Computed values

* Mg2SSe2Zn [#36], (100) surface, d_slab = 12.3 Å: GGA-PBEsol ionization potential (IP) 6.10 eV
* Ge2Se10Sn3 [#2]: optB88-vdW calculated E_LUMO − E_HOMO 0.199 eV
* wurtzite-kesterite Cu2S4SiZn, Ag_Cu (site 2 of 2), sublattice concentration 1/8: r2SCAN meta-GGA calculated largest spacing between adjacent energy levels near the Fermi level 2.082 eV, calculated E_LUMO − E_HOMO 2.082 eV; vs lab value: undoped Cu2S4SiZn (orthorhombic, wurtzite-derived, Pmn21): band gap 2.94 eV
* Ni4Ti3 [#148]: AM05 density of electronic states g(E) within roughly 0.4 eV on either side of the Fermi level 0.922 states/eV per atom
* Mg6OSSi2 [#12]: r2SCAN meta-GGA E_form -0.79 eV atom⁻¹
* In2NOY6 [#225], neutral V_Y, 40-atom supercell, elemental reference states: GGA-PBEsol defect formation enthalpy ΔH_f 1.79 eV
* Cr2Mn [#164], (10-11) surface, d_slab = 9.9 Å: HSE06 hybrid DFT calculated bandgap 0.00 eV
* alpha-MoNiO4, Fe_Ni (site 2 of 2), sublattice concentration 1/4: PBEsol+SOC calculated largest spacing between adjacent energy levels near the Fermi level 0.775 eV, calculated E_LUMO − E_HOMO 0.000 eV; vs lab value: undoped MoNiO4 (C2/m): optical gap 2.81 eV (powder, UV-Vis diffuse reflectance)